{"compound": "exit-channel complex of the gas-phase RhF6 + SiH2Cl2 → RhClF5 + SiH2ClF ligand exchange", "system": "quartet state", "method": "ωB97X-D3(BJ)", "rhodium–fluorine distance for the bond that the reaction cleaves [angstrom]": 3.66, "Mayer bond order (MBO) of the Rh–F bond cleaved during the reaction": 0.00, "silicon–chlorine distance for the bond that the reaction cleaves [angstrom]": 2.30, "Mayer bond order (MBO) of the Si–Cl bond cleaved during the reaction": 0.64, "separation of the rhodium and chlorine atoms between which the reaction forms a bond [angstrom]": 2.32, "Rh-Cl MBO (bond formed on reaction)": 0.74}
{"compound": "amorphous In-Zn oxide (In:Zn = 1:5)", "system": "In atom (neighbours O at 2.13, 2.15, 2.17, 2.18, 2.19 and 2.22 Å; nearest metal Zn at 2.86 Å; 4.42 Å from the defect) at interstitial H (charge 0; as H on metal; nearest metals Zn at 1.8 Å, In at 2.0 Å, Zn at 2.8 Å, Zn at 2.9 Å and Zn at 3.0 Å)", "method": "LAK on r2SCAN geometries", "remark": "a learned potential made the glass; the structure isn't a minimum in HSE06; this form is never the stable one in HSE06", "s contribution to the local spin moment in the PAW sphere [electrons]": -0.001, "n_p↑ − n_p↓ within the atomic PAW sphere [electrons]": 0.000, "d contribution to the atomic spin moment inside the PAW sphere [electrons]": 0.001}
{"compound": "amorphous InGaZnO4 (a-InGaZnO4)", "system": "96 O atoms, defect-free quenched configuration #4", "method": "DFT (r2SCAN)", "remark": "such values missed their lab check; a learned potential made the glass", "mean absolute C_Q(¹⁷O) (all sites) [MHz]": 3.66, "mean absolute value of C_Q (e²qQ/h) for ¹⁷O at the 54 sites bound to 3 metal centres [MHz]": 4.62, "mean absolute value of C_Q (e²qQ/h) for ¹⁷O at the 42 sites bound to 4 metal centres [MHz]": 2.41}
{"compound": "a-SiO2 with 1.4 free OH/nm²", "system": "recoil ejection of O from the surface, T = 0 K, cell area A = 1.45 nm², E_recoil = 11.25 eV, outward and ⊥ surface, O bound to 2 substrate Si atoms, height −0.64 Å relative to the topmost atom, single trajectory", "method": "r2SCAN molecular dynamics", "remark": "a learned potential made the glass", "ΔE_pot(t = 4.75 fs) [eV]": 1.92, "ΔE_pot(t = 10.37 fs) [eV]": 5.44, "ΔE_pot(t = 18.17 fs) [eV]": 8.15, "ΔE_pot(t = 27.17 fs) [eV]": 9.09, "ΔE_pot(t = 40.67 fs) [eV]": 9.64, "ΔE_pot(t = 57.17 fs) [eV]": 9.84}
{"compound": "clean MgO(100) surface", "system": "surface Mg atom (bonded to 3 O, and to F of the adsorbate; 0.6 Å above the adsorbate-free surface's top heavy atom) beside reacted F2 (split into 2 × F (on Mg)), surface concentration Γ = 0.71 nm⁻²", "method": "r2SCAN on r2SCAN+rVV10 geometries", "remark": "other products may be lower", "initial-state Bader charge of Mg (no core hole) [e]": 1.70, "QTAIM charge of Mg in the presence of the core hole, including the hole's charge [e]": 2.29}
{"compound": "Nb,N-codoped polar orthorhombic HfO2 (Pca2₁) with Nb on 6.25% of cation sites and N on 3.12% of anion sites", "system": "unstressed, one Hf30Nb2O62N2 special quasi-random structure, single-domain, long axis labelled 1, positive 3 along the polarization relative to the fluorite parent phase", "method": "DFT (LDA)", "remark": "not checked against measurements", "elastic stiffness coefficient c11 (Voigt notation) [GPa]": 426, "elastic stiffness coefficient c22 (Voigt notation) [GPa]": 418, "elastic stiffness coefficient c33 (Voigt notation) [GPa]": 410, "elastic stiffness coefficient c23 (Voigt notation) [GPa]": 142, "elastic stiffness coefficient c13 (Voigt notation) [GPa]": 134, "elastic stiffness coefficient c12 (Voigt notation) [GPa]": 168}
{"compound": "Σ53 (6-41)[11-2] symmetric tilt grain boundary in bcc Mo", "method": "DFT-PBEsol", "remark": "not checked against measurements", "work of separation, W_sep [J m-2]": 4.66}
{"compound": "hydroxylated monoclinic HfO2(-111) surface (2.3 terminal OH/nm², 2.3 bridging OH/nm²)", "system": "C atom (bonded to 3 H and Al) of intact adsorbed AlMe3, surface concentration Γ = 0.76 nm⁻²", "method": "r2SCAN on r2SCAN+rVV10 geometries", "initial-state Bader charge of C (no core hole) [e]": -0.60, "QTAIM charge of C in the presence of the core hole, including the hole's charge [e]": -1.30, "number of electrons gained by the adsorbate on core-hole formation from Bader analysis, which overestimates the charge transfer": 0.15}
{"compound": "EtOH adsorbed on GaN(0001), with NH2 on three in four of the top Ga atoms and NH3 on the rest", "system": "molecular adsorption, coverage 0.95 nm⁻²", "method": "RPBE-D3//r2SCAN+rVV10", "remark": "not checked against measurements; the slab has an unscreened polarization field", "adsorption energy, negative when adsorption is favourable [eV]": -0.43}
{"compound": "fluorinated β-Ga2O3 (010) surface with an F coverage of 11.6 nm⁻²", "system": "reaction Ga* + 3 F* + 2 H(Me2amd)(g) → Ga vacancy + GaF(Me2amd)2(g) + 2 HF(g) (Me2amd = N,N'-dimethylacetamidinate) at a top Ga atom (originally bonded to 3 F and 2 O), surface area of 1.37 nm² per cell", "method": "r2SCAN+rVV10", "remark": "this method missed its lab check on which materials etch; the surface is metastable, as it has a lower form", "net reaction energy per atom removed [eV]": 4.49}
{"compound": "an isolated pair of neutral Co and I atoms", "system": "lowest electronic state found, classical scattering by the repulsive part of the potential, by centre-of-mass energy", "method": "scalar-relativistic CCSD(T)", "remark": "not checked against measurements", "momentum-transfer cross section at 100 eV [Å²]": 4.40}
{"compound": "the reaction CHNH2* → CHNH* + H* on Si-terminated Mo3Si(110)", "method": "harmonic transition-state theory on rev-vdW-DF2", "remark": "this method missed its lab check on barriers", "log10 of the forward rate constant in s⁻¹ at 200 °C": 2.9, "log10 of the forward rate constant in s⁻¹ at 300 °C": 4.8, "log10 of the forward rate constant in s⁻¹ at 400 °C": 6.1, "log10 k_b (s⁻¹ per site, unit coverages) at 300 °C": 6.5}
{"compound": "α-Al2O3", "system": "C_O defect, charge +3, spin 1/2, about C1 symmetry, nucleus: O with 4 Al at 1.85 to 1.97 Å, 2.52 Å from the atom with the most spin", "method": "PBEsol on HSE06 geometries", "isotropic hyperfine parameter a for ¹⁷O [MHz]": -12.7, "¹⁷O dipolar hyperfine coupling T (A∥ = a_iso + 2T) [MHz]": -8.65, "¹⁷O NQCC [MHz]": 2.50, "net spin within the atom's Voronoi cell [electrons]": 0.051}
{"compound": "reaction of [Cu(H2O)4]⁺ with C5H7O2⁻ in water yielding dissolved [Cu(C5H7O2)(H2O)] plus 3 H2O", "system": "ligand, in any protonation state: acetylacetonate", "method": "ωB97M-V/SMD//B3LYP-D4 with 12 explicit outer waters plus a DLPNO-CCSD(T) correction found without them", "remark": "the same calculation in ωB97M-V/SMD missed its lab check; the method's mean absolute error on like measurements is 2.3 log units", "binding constant expressed as log10 K at 25 °C": 7.6}
{"compound": "Si0.5Ge0.5(100) (2×1) reconstruction with one Cl on each atom of the dimers", "system": "etch step (*Si)GeCl3 + HCl(g) → *SiH + GeCl4(g) (HCl breaking the last Ge-Si back bond; once the site has reacted with 2 Cl2), Ge site with initial d(Ge–Cl) = 2.17, 2.17, 2.17 Å and d(Ge–Si) = 2.52 Å, 1.22 nm² supercell", "method": "rev-vdW-DF2//r2SCAN+rVV10", "remark": "r2SCAN+rVV10 missed its lab check on barriers; a barrierless path may exist; a higher saddle may lie on the way; includes the strain of a crowded layer; one random arrangement of the alloy; the saddle covers only a later part of the step", "activation energy from the adsorbed state [eV]": 0.53, "ΔE_TS (relative to the separated reactants) [eV]": 0.33, "E_a,overall (largest rise from any state to a later one, incl. desorption) [eV]": 0.53}
{"compound": "the gas-phase reaction Pt(MeCp)Me3 + NH3 → PtMe3(NH2) + MeCpH", "method": "CCSD(T)//PBE0-D3(BJ)", "remark": "not checked against measurements; the saddle lies below the separated products; the barrier from the reactants' complex may be much higher", "enthalpy of activation at 298 K (one step, relative to separated reactants) [kJ mol⁻¹]": 118.2}